We ran r2SCAN on SrNi₉P₅ (#194) and found that its ΔEf is -0.7 eV atom⁻¹.
When SmTiTaO₆ (#33) is calculated with r2SCAN (remark: without LO-TO splitting), the highest phonon wavenumber at q = 0 (without LO–TO splitting) is 857 cm^-1.